First-principles data

2×1-reconstructed Si(001) with all other surface sites terminated by Cl, reaction CH3* + H* → CH4(g) (recombinative desorption) at the two atoms of one dimer (Si-CH3 and Ge-H), 2.36 nm² cell by HSE06-D3(BJ)//r2SCAN+rVV10 (remark: its k-points omit Γ, so the gap may be too wide; the surface rearranged as it relaxed) => calculated HOMO–LUMO gap of the thin slab before reaction (including surface states) 2.29 eV, highest occupied level of the slab relative to the vacuum level before the reaction -6.54 eV, lowest unoccupied orbital energy of the unreacted slab on the vacuum scale -4.25 eV
Ge(110), with one H on each top Ge atom, etch step (*Ge)(*GeH)2GeH + MeOH(g) → (*Ge)(*GeH)2Ge(OCH3) + H2(g) (MeOH replacing H), 1.36 nm² cell by HSE06-D3(BJ)//r2SCAN+rVV10 (remark: its k-points omit Γ, so the gap may be too wide) => calculated HOMO–LUMO gap of the thin slab before the step, including surface states 2.47 eV, highest occupied level of the slab relative to the vacuum level before reaction -5.15 eV, slab conduction band minimum (CBM) including surface states, relative to vacuum, before reaction -2.68 eV, calculated band gap of the thin slab at the transition state, including surface states 2.38 eV, calculated HOMO–LUMO gap of the thin slab after the step (including surface states, any gaseous product removed) 2.48 eV, E_HOMO − E_vac of the slab (after the step, any gaseous product desorbed) -5.02 eV
(110) surface of silicon with every outermost atom terminated by a single hydrogen atom, etch step (*Si)SiF3 + HF(g) + NH3(g) → *SiH + NH3(g) + SiF4(g) (HF breaking the last Si-Si back bond, with NH3 as the proton's relay; once the site has reacted with 2 HF), 1.25 nm² cell by HSE06-D3(BJ)//r2SCAN+rVV10 (remark: its k-points omit Γ, so the gap may be too wide; may include the relief of strain in an etched pit) => calculated HOMO–LUMO gap of the thin slab after the step (including surface states, any gaseous product removed) 2.55 eV, E_HOMO − E_vac of the slab (after the step, any gaseous product desorbed) -5.59 eV, E_LUMO − E_vac of the slab (after the step, any gaseous product desorbed) -3.03 eV
SiO₂ (amorphous, OH surface density 4.1/nm²), etch step (*O)SiCl3 + HCl(g) + H2O(g) → *OH + H2O(g) + SiCl4(g) (HCl breaking the last Si-O back bond, with H2O as the proton's relay; once the site has reacted with 2 HCl), at the Si that starts bonded to O at 1.61, Cl at 2.01, Cl at 2.03 and Cl at 2.04 Å, whose 1.61 Å bond breaks, 1.45 nm² cell by HSE06-D3(BJ)//r2SCAN+rVV10 (remark: one patch of a glass that a learned potential made; one site of one small amorphous model; the surface is metastable, as it has a lower form) => calculated HOMO–LUMO gap of the thin slab before the step, including surface states 7.50 eV, highest occupied level of the slab relative to the vacuum level before reaction -9.00 eV, slab conduction band minimum (CBM) including surface states, relative to vacuum, before reaction -1.50 eV, calculated HOMO–LUMO gap of the thin slab after the step (including surface states, any gaseous product removed) 7.56 eV, E_HOMO − E_vac of the slab (after the step, any gaseous product desorbed) -8.95 eV, E_LUMO − E_vac of the slab (after the step, any gaseous product desorbed) -1.39 eV
amorphous Si3N4 with 4.3 NH2 and 4.3 NH per nm², etch step (*N)3SiF + HF(g) + HF(g) → (*N)2SiF2 + *NH + HF(g) (HF breaking the Si-N back bond, with a second HF as the proton's relay), at the Si that starts bonded to F at 1.61, N at 1.74, N at 1.74 and N at 1.75 Å, whose 1.74 Å bond breaks, 1.16 nm² cell by HSE06-D3(BJ)//r2SCAN+rVV10 (remark: its edge-sharing tetrahedra may be unusually reactive; one patch of a glass that a learned potential made; one site of one small amorphous model; the surface is metastable, as it has a lower form) => calculated HOMO–LUMO gap of the thin slab after the step (including surface states, any gaseous product removed) 4.71 eV, E_HOMO − E_vac of the slab (after the step, any gaseous product desorbed) -5.54 eV, E_LUMO − E_vac of the slab (after the step, any gaseous product desorbed) -0.82 eV
bare amorphous InGaZnO4, etch step *ZnCl + HCl(g) → *ZnCl-Cl + H (on 1 O) (HCl splitting its H-Cl bond; once the site has reacted with 1 HCl), at a site with one Zn that starts bonded to O at 1.96, O at 1.97, O at 2.05 and Cl at 2.30 Å, 1.16 nm² cell by HSE06-D3(BJ)//r2SCAN+rVV10 (remark: one patch of a glass that a learned potential made; the reference surface relaxed to a lower form) => calculated HOMO–LUMO gap of the thin slab before the step, including surface states 2.86 eV, highest occupied level of the slab relative to the vacuum level before reaction -7.83 eV, slab conduction band minimum (CBM) including surface states, relative to vacuum, before reaction -4.96 eV, calculated band gap of the thin slab at the transition state, including surface states 2.85 eV, calculated thin-slab band gap including surface states with the products adsorbed 2.74 eV